crystal  symmetry  system  functional  remark  result
β-trisilicon tetranitride  P63/m  complex of a C dopant on a Si site and a Hf dopant on a Si site, charge -3, spin 1/2, about C1 symmetry, nucleus: Si with 4 N at 1.69 to 1.75 Å, 4.06 Å from the atom with the most spin  hybrid DFT (HSE06)  the isotropic part lacks core polarization  principal ²⁹Si hyperfine value (smallest in size) -19.4 MHz; principal ²⁹Si hyperfine value (middle in size) -19.7 MHz; principal ²⁹Si hyperfine value (largest in size) -23.5 MHz
HfC  Fm-3m  Cd migration by the vacancy mechanism, on C's site, paired with a vacancy of C  PBEsol on r²SCAN geometries  not checked against measurements  solute-vacancy binding energy (positive if they attract) 0.15 eV
3C-carborundum  -  Mg dopant on a Si site, spin state with total moment 1 μB for defect charge -1 and 0 μB for defect charge -2  DD-r²SCAN  such values missed their lab check  relaxation energy (charge -1, from the geometry of charge -2) 0.39 eV; Huang Rhys factor (charge -1, from the geometry of charge -2) 5.6; effective phonon energy (charge -1, along the -1/-2 configuration coordinate) 63 meV; relaxation energy (charge -2, from the geometry of charge -1) 0.46 eV; Huang Rhys factor (charge -2, from the geometry of charge -1) 6.0; effective phonon energy (charge -2, along the -1/-2 configuration coordinate) 70 meV
C on O's site with added F near the interface of amorphous SiO2 on amorphous InGaZnO4 (model 2)  -  1.9 Å into the amorphous InGaZnO4 from interface 1  HISS  one site in one model; one charge is only metastable; the glass itself may hold the carrier; includes a wider rearrangement of the stack; its depth differs with its charge; the same calculation in HSE06 missed its lab check  transition level above valence band of amorphous InGaZnO4 (+3/+2) 4.04 eV
HCOO* on Ru(0001) bearing 3.1 pre-adsorbed N,N′-dimethylacetamidinate (Me-amd) ligands per nm²  -  1.59 nm² cell, Me-amd: N,N'-dimethylacetamidinate  r²SCAN+rVV10//rev-vdW-DF2  the same calculation in rev-vdW-DF2 missed its lab check on clean surfaces; the clean surface's cell may differ in width  change in adsorption energy from the clean surface (positive if weaker) 0.18 eV
baddeleyite (zirconium(IV) oxide)  -  complex of a Ge dopant on a Zr site and a Mg dopant on a Zr site, charge state -2  DFT (r2SCAN)  -  Bader charge of O (mean over 2 atoms 3.3 Å from the defect's centre) -1.31 e; Bader charge of O (one atom 3.9 Å from the defect's centre) -1.33 e; Bader charge of O (one atom 4.0 Å from the defect's centre) -1.34 e; Bader charge of O (one atom 4.2 Å from the defect's centre) -1.37 e
hydroxylated (-111) face of monoclinic-phase HfO2 bearing 2.3 terminal and 2.3 bridging OH groups per square nanometer  -  surface O atom (bonded to 3 Hf, and to Hf of the adsorbate; 1.2 Å below the adsorbate-free surface's top heavy atom) beside the adsorbed product of the step O-Hf(NEtMe)3* + O → O-Hf(NEtMe)2(NMeCHMe)* + OH (earlier: Hf(NEtMe)4 binds at O-H and loses NEtMe as HNEtMe), areal coverage of 0.76 per square nanometer  r²SCAN ΔSCF on r²SCAN+rVV10 geometries  its lab check passed, but had no case like this; the product may have lower forms  core-level O 1s binding energy (from the vacuum level of the adsorbate-free surface, calibrated to one measured line) 535.13 eV; core-level O 1s binding-energy shift (relative to the substrate's own line) -0.07 eV; initial-state part of the O 1s shift (relative to the substrate's own line) 0.00 eV; final-state (screening) part of the O 1s shift (relative to the substrate's own line) -0.07 eV
reaction [Sr(C2H4NO2)(H2O)7]⁺(aq) ⇌ [Sr(C2H4NO2)(OH)(H2O)6](aq) + H⁺(aq)  -  ligand, in any protonation state: glycinate  LC-ωPBE-D3(BJ)/SMD//B3LYP-D4 with no outer waters and a literature proton hydration energy  the same calculation in ωB97M-V/SMD missed its lab check; the method's mean absolute error on like measurements is 4.1 log units  pKa at 25 °C 19.4
amorphous multicomponent oxide with In, Ga and Zn cations in a mole ratio of 10:1:1  -  metal atom (of those within 4 Å) whose 1s level changes most at an O vacancy (charge +2)  r²SCAN ΔSCF  not checked against measurements; a learned potential made the glass; some sites aren't minima in HSE06; some sites include a lasting rearrangement of the glass  scatter (1σ) of the core-level In 3d binding-energy shift (over 26 sites where that is In) 0.29 eV; scatter (1σ) of the core-level Zn 2p binding-energy shift (over 5 sites where that is Zn) 0.24 eV
a free-standing (111) film of 6 cation layers cut from monoclinic (P21/c) Hf0.5Zr0.5O2  -  Hf and Zr in alternate planes, bare, doped with 1 Ge for Hf per 49 Å² cell, dopants in the second cation layer  one-shot HSE06 on r²SCAN+rVV10 orbitals and geometries  the same calculation in r2SCAN+rVV10 missed its lab check  segregation energy from the film's middle (negative if favorable) -0.427 eV per Ge
surface reaction MoI4* + Si* ⟶ MoI3* + SiI* over Si-terminated Mo3Si(110) with 8.9 nm⁻² of preadsorbed Si  -  cell cross-section 1.35 nm^2  r²SCAN+rVV10//rev-vdW-DF2  the same calculation in rev-vdW-DF2 missed its lab check on clean surfaces' barriers; the clean surface's value is doubtful  energy of the transition state less that on the clean surface, both relative to the gas 1.58 eV
Si0.5Ge0.5(100)-(2×1), with one Cl on each dimer atom  -  etch step Cl(g) → Cl (on its neighbour Si), with none of the surface's bonds parted (the first reaction of Cl• near the Si-Si back bond of (*GeCl)(*Si)2SiCl), near the site: one Si atom starts bonded to Si at 2.35, Ge at 2.38, Ge at 2.40, Ge at 2.40 Å, 1.22 nm² cell  RPBE//r²SCAN+rVV10  r2SCAN+rVV10 missed its lab check on barriers; another bond may react more easily; its electronic state is in doubt; one random arrangement of the alloy; semilocal DFT tends to lower or remove radicals' barriers; the etchant has already bound at the start; the saddle may be that of another motion; without the halogen atom's spin-orbit coupling  transition-state energy (relative to the separated reactants) -1.01 eV
adsorbate-free Cu(111)  -  reaction SiCl4 → SiCl3* + Cl* (dissociative adsorption), periodic surface cell, 0.88 nm²  transition-state theory on rev-vdW-DF2//r²SCAN+rVV10  r2SCAN+rVV10 missed its lab check on barriers  log10 of the rate constant of crossing the barrier in s⁻¹ (from the adsorbed state, 300 °C) 5.9; log10 of the rate constant of crossing the barrier in s⁻¹ (from the adsorbed state, 400 °C) 7.0
MoC  P-6m2  Os migration by the vacancy mechanism, on Mo's site, paired with a vacancy of Mo  DFT (r2SCAN)  -  Bader charge of Os (at the transition state) 0.69 e; magnetic moment of Os (at the transition state) 0 μB; relaxation volume (at the transition state) -0.9 Å³; shortest Os-C distance (at the transition state) 2.12 Å
amorphous In-Zn oxide (In:Zn = 1:1)  -  O atom (bonded to 3 In and 1 Zn; 2.97 Å from the defect) at an O vacancy holding one H (charge +1; as H on metal; the missing O was bonded to 3 In; nearest metals In at 1.9 Å, In at 2.3 Å, In at 2.6 Å, Zn at 3.3 Å and Zn at 3.3 Å)  HSE06 on r²SCAN geometries  such values missed their lab check; a learned potential made the glass; includes a lasting rearrangement of the glass  quadrupole coupling C_Q of ¹⁷O 1.49 MHz
gas-phase conversion of Sn(CH3)4 to Sn(CH3)3I via protonolysis by HI with release of CH4  -  -  PBE0-D3(BJ)//ωB97X-D3(BJ)  -  reaction enthalpy at 298 K -149.0 kJ/mol
MoP (molybdenum monophosphide)  P-6m2  migration of the W interstitial  DFT (r2SCAN)  -  Bader charge of W (at the transition state) 0.53 e; magnetic moment of W (at the transition state) 0 μB; relaxation volume (at the transition state) 21.1 Å³; shortest W-P distance (at the transition state) 2.26 Å; shortest W-Mo distance (at the transition state) 2.38 Å
reaction Co(Cp)* → Co(cyclo[CCHCHCHCH])* + H* on Co/Si-terminated CoSi2(110)  -  -  r²SCAN+rVV10//rev-vdW-DF2  this method puts whole depositions too far uphill  reaction energy (each species adsorbed separately) 0.16 eV
6-atom Zn cluster on the bare MgO(100) surface  -  unreacted with the surface  rev-vdW-DF2  the same calculation in r2SCAN+rVV10 missed its lab check; a larger cell may hold a lower, longer shape; the flat form isn't level  energy of the heaped or upright form less the flat-lying form -0.01 eV
rock salt GaN with Zn on 8.33% of the cation sites and Sn on 8.33% of the cation sites  -  stress-free, one quasi-random Ga40Zn4Sn4N48 cell  r²SCAN+rVV10  -  volume per cation site 19.27 Å³
hydroxylated α-Al2O3(0001) surface with 15.3 bridging OH groups per nm²  -  surface O atom (bonded to 2 Al, and to Si of the adsorbate; 0.1 Å above the adsorbate-free surface's top heavy atom; one of 2 alike) beside the adsorbed product of the step O-H* + O-Si(SiCl3)Cl2* → (O)2Si(SiCl3)Cl* + HCl (earlier: Si2Cl6 binds at O-H and loses Cl as HCl; SiCl3 = trichlorosilyl), areal coverage of 0.73 per square nanometer  r²SCAN on r²SCAN+rVV10 geometries  the product may have lower forms  Bader charge of O (ground state) -1.63 e; Bader charge of O (with the core hole, counting its charge) -0.94 e; range of the initial-state O 1s shifts over the like atoms (highest less lowest) 0.13 eV
an O vacancy near the interface of HfO2 on Ga-terminated GaAs(001)  -  4.4 Å into the amorphous HfO2 from interface 2, the lower cation-terminated (001) face of GaAs against HfO2, at a site bonded to 3 Hf  HISS  one site in one model; one charge is only metastable; the same calculation in HSE06 missed its lab check  transition level above valence band of GaAs (+1/0) 1.96 eV
amorphous In-Ga mixed oxide with a molar In-to-Ga ratio of 1:2  -  O atom (of a hydroxyl; neighbours Ga at 2.09 Å (which has 5 O), In at 2.23 Å (5 O), In at 2.35 Å (6 O); H at 1.007 Å; 1.01 Å from the defect) at interstitial H (charge +1; as a hydroxyl; nearest metals Ga at 2.3 Å, In at 2.4 Å, In at 2.6 Å, Ga at 2.7 Å and In at 2.9 Å)  r²SCAN with a full core hole  such values missed their lab check; a learned potential made the glass  shift of the onset of the O K-edge absorption (relative to the same atom without the defect) 1.71 eV; shift of the centroid of the O K-edge absorption (relative to the same atom without the defect) 1.25 eV
amorphous multicomponent oxide with In, Ga and Zn cations in a mole ratio of 1:3:2  -  O atom (bonded to 1 In and 3 Zn; 3.84 Å from the defect) at interstitial H (charge -1; as a hydroxyl; nearest metals Ga at 2.3 Å, Zn at 2.5 Å, Zn at 3.0 Å, In at 3.2 Å and Zn at 3.4 Å)  DFT (r2SCAN)  not checked against measurements; a learned potential made the glass; metals trap two of the electrons, and in HSE06 such forms are almost never as stable as charge +1; without the cell's charged background, about 0.2 eV higher per unit of positive charge; with the core hole its sign may differ  initial-state O 1s binding-energy shift (relative to its element's mean in the defect-free film) -0.13 eV; initial-state O 1s binding-energy shift (relative to the same atom without the defect) 0.00 eV